Calculated properties

WS3 (P4/nmm) by GGA-PBEsol (remark: doubtful) => structural energy difference relative to the P6/mmm form 3.99 meV atom⁻¹